Computed values

When a two-dimensional structure of Sb2S3 (space group R-3m) (1 layer) is calculated with HSE06@PBE, the calculated electronic band gap is 1.19 eV. Measurements on bulk Sb2S3 (orthorhombic, Pnma) find a band gap of 1.7 eV (300 K).